{"formula": "Heusler ZrAu2In", "case": "neutral H interstitial (H_i), vs. pure elements, 32 atoms/cell", "xc": "r2SCAN+D3(BJ)-ATM", "remark": "doubtful", "formation energy E_f [eV]": 1.15}